Simulation summary

## non-crystalline Mo3W2
r2SCAN results
remark: a learned potential made the glass
mass density: 13.395 g cm⁻³
average coordination number Z: 12.92
average distance between bonded atoms: 2.890 Å
energy of formation ΔEf: 0.364 eV atom⁻¹

## In13.9Sn13.9Mg11.9O60.4 glass
r2SCAN+rVV10 results
remark: a learned potential made the glass
mass density: 5.93 g cm⁻³

## amorphous Al14Ta9Te77 oxide
r2SCAN+rVV10 results
remark: a learned potential made the glass
mass density: 5.430 g cm⁻³
Young modulus: 47.041 GPa
average number of nearest neighbors per cation: 4.213
average distance between bonded atoms: 1.929 Å
energy of formation ΔEf: -1.535 eV atom⁻¹

## Si24.4B7.9P2.1O65.7 glass
r2SCAN+rVV10 results
remark: a learned potential made the glass
mass density: 2.139 g cm⁻³
Young modulus: 50.261 GPa
average number of nearest neighbors per cation: 3.768
average distance between bonded atoms: 1.568 Å
energy of formation ΔEf: -2.831 eV atom⁻¹